Calculated properties

## scandium zirconium nitride (ScZr2N3) in No. 164
r²SCAN results
ρ_ph(300 K) in the ab plane: 15.75 μΩ-cm
c-axis electron-phonon resistivity at 300 K: 21.69 μΩ-cm
EPC constant λ: 0.623
average distance an electron travels between collisions at 300 K: 6.294 nm

## hafnium platinum thallium antimonide (Hf2Pt2TlSb) in No. 122
PET-OMAD-S (machine-learned potential) results
formation energy per atom: -0.78 eV per atom

## Cd4ZnSeTe4 in No. 119
PET-MAD-S 1.6 (machine-learned potential) results
B_0: 41 GPa

## Li2MgC2O6 in R-3m
PBEsol results
electron band mass: 0.94 mₑ